formula & system & theory & remark & result \\
\hline
Si (001) (2×1 phase, H-capped elsewhere) & band of the antisymmetric Si-C stretch of C bonded to four Si (mixed with the rock of SiH3 bonded to C; the higher in wavenumber of 2 such; 2 modes per cell) at the reacting site after the step Si2H6(g) → SiH3* + SiH3* (at the two atoms of one dimer (bare Si and bare C)), 2.4 nm² per periodic cell & r²SCAN+rVV10 & the product may have lower forms & harmonic wavenumber of the lowest mode in the band 713 cm-1; ν̃_harm of the band's highest-wavenumber component 720 cm-1 \\
β-Si$_3$N$_4$(0001) surface terminated with 6.0 NH$_2$ and 6.0 NH per nm² & band of the rock of CH3 bonded to C (the higher in wavenumber of 2 such; 2 modes per cell) at the reacting site after the step Ru(dmbd)(CO)3 → Ru(dmbd)(CO)2* + CO (dmbd = 2,3-dimethylbutadiene), 1.5 nm² per periodic cell & r²SCAN+rVV10 & such values missed their lab check in r2SCAN+rVV10; the product may have lower forms & harmonic wavenumber of the lowest mode in the band 1045 cm-1; ν̃_harm of the band's highest-wavenumber component 1050 cm-1 \\
bare Ru(0001) & band of the antisymmetric deformation of CH3 bonded to Ga (4 modes per cell) at the reacting site after the step GaMe3 → GaMe2* + Me*, 1.0 nm² cell & r²SCAN+rVV10 & such values missed their lab check in r2SCAN+rVV10; the product may have lower forms & harmonic wavenumber of the lowest mode in the band 1405 cm-1; ν̃_harm of the band's highest-wavenumber component 1440 cm-1 \\
α-cristobalite SiO2(101) with 4.9 single silanols per nm² & band of the rock of CH3 bonded to Al (mixed with the motion of the slab's own bonds; 3 modes per cell) at the reacting site after the step O-SiMe3* + AlMe3 → O-AlMe2* + SiMe4 (earlier: SiMe3(NMe2) binds at O-H and loses NMe2 as HNMe2), 1.6 nm² cell & r²SCAN+rVV10 & such values missed their lab check in r2SCAN+rVV10; the product may have lower forms; less sure, as it couples to atoms that were held & harmonic wavenumber of the lowest mode in the band 587 cm-1; ν̃_harm of the band's highest-wavenumber component 631 cm-1; harmonic wavenumber for polarization perpendicular to the surface 610 cm-1; harmonic wavenumber for an electric field parallel to the surface 619 cm-1 \\
bare Ir(111) surface & band of the umbrella of CH3 bonded to Pt (the lower in wavenumber of 2 such; 2 modes per cell) at the reacting site after the step Pt(MeCp)Me3 → C9H15Pt* + H* (Pt(MeCp)Me3 dissociates at a C-H bond of the ring's methyl), 1.0 nm² per periodic cell & r²SCAN+rVV10 & such values missed their lab check in r2SCAN+rVV10; the product may have lower forms & harmonic wavenumber of the lowest mode in the band 1228 cm-1; ν̃_harm of the band's highest-wavenumber component 1234 cm-1 \\
amorphous InGaZnO$_4$ with 6.9 OH/nm² & band of the Ga-O stretch of OH bonded to Ga (mixed with the bend of OH bonded to two Zn; the lower in wavenumber of 2 such; 2 modes per cell) at the reacting site before the step O-H* + WF6 → O-WF5* + HF, 1.2 nm² per periodic cell & r²SCAN+rVV10 & such values missed their lab check in r2SCAN+rVV10; one small patch, and a learned potential made the glass & harmonic wavenumber of the lowest mode in the band 616 cm-1; ν̃_harm of the band's highest-wavenumber component 635 cm-1; harmonic wavenumber for polarization perpendicular to the surface 623 cm-1; harmonic wavenumber for an electric field parallel to the surface 616 cm-1 \\